Calculated properties

crystal & space group & case & functional & result \\
\hline
rutile tin(IV) oxide & P4$_2$/mnm & gold substituting for tin, 25% Au & r²SCAN & lattice parameter a 4.803 Å; c 3.196 Å \\
LaSc$_5$Zn$_4$ & P4/mmm & (110) slab, 9.4 Å film & BEEF-vdW & workfunction 3.69 eV \\